First-principles data

Q: What does CCSD(T)//ωB97X-D3(BJ) give for the gas-phase DEA reaction SnF2Cl2 + e⁻ → SnFCl2 + F⁻ (remark: not checked against measurements)?
A: The thermochemical onset at 0 K is 1.37 eV.

Q: What does RPBE//rev-vdW-DF2 give for the reaction SiF4* → SiF3* + F* on Ir(211)?
A: The saddle-point energy with respect to the gaseous reactant is 1.10 eV.

Q: What does ωB97M-V/SMD//B3LYP-D4 with no outer waters and a literature proton hydration energy give for aqueous dissociation ([Co(NH3)3(H2O)3]^2+ = [Co(NH3)3(OH)]^+ + 2 H2O + H^+) (remark: this method missed its lab check; the method's mean absolute error on like measurements is 4.1 log units)?
A: The ionisation constant pKa at 25 °C is 6.4 and the ΔrG° at 25 °C is 36.5 kJ mol⁻¹.

Task: estimate the RPBE on r2SCAN geometries result for vacancy-mediated migration of Li in NiAl (nickel monoaluminide) [Pm-3m] (substitutional on the Al site, paired with V_Al) (remark: not checked against measurements).
Answer: solute–vacancy binding enthalpy at 0 K (positive when the pair is bound) 0.02 eV

Task: estimate the r2SCAN ΔSCF on r2SCAN+rVV10 geometries result for a surface N atom (bonded to 4 Ti, and to Si of the adsorbate; 0.5 Å above the adsorbate-free surface's top heavy atom) beside intact adsorbed Si(nPr)Cl3 on bare TiN(100) (coverage 0.86 per nm²) (remark: its lab check passed, but had no case like this; at best metastable, as a reacted form is lower; a bond of the surface opens).
Answer: EB(N 1s) (EF = 0, calibrated to one experimental line) 397.35 eV, N 1s BE shift from the substrate signal 0.13 eV, N 1s core-level shift excluding final-state screening, relative to the same line of the substrate -0.15 eV and final-state (screening) contribution to the N 1s binding energy shift from the substrate line 0.28 eV

Task: estimate the PBEsol ΔSCF on r2SCAN+rVV10 geometries result for a surface Rh atom (bonded to H and 9 Rh; level with the adsorbate-free surface's top heavy atom; one of 6 alike) beside reacted SiH4 (split into SiH (on Rh) and 3 × H (on Rh)) on bare Rh(111) (coverage 1.01 per nm²) (remark: its lab check passed, but had no case like this; other products may be lower).
Answer: EB(Rh 3d5/2) (EF = 0, calibrated to one experimental line) 306.82 eV and Rh 3d5/2 BE shift from the substrate signal -0.40 eV

Q: What does r2SCAN + transition-state theory with a kT/h prefactor give for a Si DB (Si_3 back-bonded) near SiO2/Si0.75Ge0.25(001), with Si0.75Ge0.25 strained to Si (0.8 Å into the Si0.75Ge0.25 from interface 2, total charge 0, reaction: Si-H + H′2 → Si-H′ + HH′) (remark: one path at one site in one model; the same calculation in HSE06 missed its lab check)?
A: The common logarithm of the forward rate coefficient in s⁻¹, with zero-point correction, at 125 °C is -17.7, the common logarithm of the forward rate coefficient in s⁻¹, with zero-point correction, at 400 °C is -4.9, the decadic logarithm of the ZPVE-corrected rate constant of the reverse reaction in s⁻¹ at 125 °C is -17.7 and the decadic logarithm of the ZPVE-corrected rate constant of the reverse reaction in s⁻¹ at 400 °C is -4.9.

Task: estimate the r2SCAN+rVV10 result for the SiH2I2/Si0.5Ge0.5(100) adsorption system, clean p(2×2) substrate with buckled dimers (coverage 0.82 × 10¹⁴ cm⁻², molecular state) (remark: this method missed its lab check; one random arrangement of the alloy; at best metastable, as a reacted form is lower in r2SCAN+rVV10).
Answer: ΔE_ads (negative means binding) -0.80 eV